{"formula": "SrTaNO2", "sg": "Ima2", "case": "-1.5% biaxial strain in the (001) plane", "xc": "SevenNet-l3i5 (machine-learned potential)", "volume [Å³ per atom]": 13.2}
{"formula": "Cu2Ga2HfZr", "sg": "P-6m2", "case": "uniaxial strain ε = +1% along [0001]", "xc": "HSE06 hybrid DFT", "volume [Å³ per atom]": 16.6}